Computed values

GGA-PBEsol gives ordered Zr0.5Ti0.5S1.75Se0.25 [Cm] (under 4 GPa) a calculated band gap of 0.0 eV. PET-OMat-S (machine-learned potential) predicts that ordered Cs0.5Rb0.5CaSb [P4mm] has a formation energy of -0.8 eV/atom. HSE predicts that NbBaSb2O8 [P-3m1] has a calculated band gap of 0.0 eV. PBEsol+SOC gives Hf2FeIr [P4/mmm] a density of states within about 0.2 eV of the Fermi level of 0.561 states/eV per atom, a largest spin moment on one atom of 1.046 μB and a largest orbital moment on one atom, in size of 0.020 μB. HSE gives AuAgF6 (gold silver fluoride) [P312] a calculated smallest direct gap of 1.331 eV. BLYP predicts that LiHf2Cl6 (lithium hafnium chloride) [P-31m] (under 1 GPa) has a volume of 22 Å³/atom. MACE-MPA-0 (machine-learned potential) gives Ag3AuZn2O8 (silver gold zinc oxide) [P-1] a lowest optical phonon at the zone centre (negative if imaginary) of 80.48 cm⁻¹. PET-OMat-S (machine-learned potential) gives Ni2CuGa [P4/mmm] a bulk modulus of 166 GPa. r2SCAN+rVV10 predicts that PtRuNiSi3 (platinum ruthenium nickel silicide) [Pm] has a density of states within about 0.4 eV of the Fermi level of 0.270 states/eV per atom. GGA-PBEsol gives intermetallic VNi3 [R-3m] (remark: doubtful: the average over energy may be far from the value at the Fermi level itself, and can even change the other way) a density of states within about 0.4 eV of the Fermi level of 1.111 states/eV per atom. SOGGA predicts that intermetallic Zr2FeAl3 [R-3m] (parallel spin configuration) has a magnetic moment of 0.3 μB/atom. r²SCAN predicts that MgCa5Te5S [Cm] (+1.5% equibiaxial strain in (100), other strain components zero) (remark: doubtful) has an electron effective mass of 0.40 m_e. M08-SO predicts that Pb3CdSe4 (lead cadmium selenide) [Amm2] (under 3 GPa) (remark: doubtful) has an extinction coefficient at 589 nm of 0.000. GGA-PBEsol predicts that Ba2SrCoSe6 [Fm-3m] has a density of states within about 0.2 eV of the Fermi level of 1.154 states/eV per atom, a spin polarisation near the Fermi level of -30.13 % and a largest spin moment on one atom of 0.372 μB. HSE gives CoNiGe2 [P21/m] a density of states within about 0.2 eV of the Fermi level of 0.273 states/eV per atom. GGA-PBEsol gives Pb2Sn2HgS5 [Cm] (Cm order with 50% unlike pairs) a volume of 25 Å³/atom.